Simulation summary

cesium gold iodide (Cs3AuI2) (I4/mmm) / DFT (PBEsol) / bulk modulus 10 GPa